compound  space group  system  functional  remark  result
indium gallium zinc oxide  R3m  substitutional W on the In site, ordered model, charge +2, 1 unpaired electron  PBEsol (partly with r²SCAN force constants) + T-matrix  not checked against measurements; the defect's scattering is probably a little low; a charged defect's resonance can depend on the cell's size; leaves out scattering by the defect's spin or reorientation; the change in the bonds probably reaches beyond the atoms calculated; the real, disordered material conducts heat much less well; sensitive to a small gap between the defect's levels  minimum resonant phonon-scattering frequency, sharp or broad, from the phase shifts δ(ω) 2.0 THz
rutile TiO2  P42/mnm  Ni on Ti's site, charge +2, spin 1, about Cs symmetry, nucleus: O with 1 Ni at 1.86 Å and 2 Ti at 2.20 to 2.22 Å, with the most spin, mean of 2 alike  r²SCAN on HSE06 geometries  a lower, rearranged state exists; the ground state is unsure  CQ(¹⁷O) -9.83 MHz; ∫(ρ↑ − ρ↓) dV over the atom's Voronoi cell 0.803 electrons
isolated Mn adatom on F-passivated Si(111) with one F per top-layer Si atom  -  -  rev-vdW-DF2  the same calculation in r2SCAN+rVV10 missed its lab check on metal adatoms; functionals disagree on its spin; an idealized termination  adsorption energy relative to the free atom (negative = bound) -0.797 eV
AlSb (F-43m) with Zn on 6.25% of the Al sites (1.1×10²¹ cm⁻³)  -  periodic array of neutral dopants, at the undoped r2SCAN+rVV10 lattice, no spin-orbit coupling  LAK on r²SCAN geometries  not checked against measurements  relative band velocity at EF (doped/undoped, with the dopant-array band-folding correction) 1.01; retained spectral weight (unfolded band, Fermi surface) 83 %; projection of the band onto Zn atoms at the Fermi surface 3.9 %; percentage contribution of the replaced atom to the undoped band at the Fermi level 1.0 %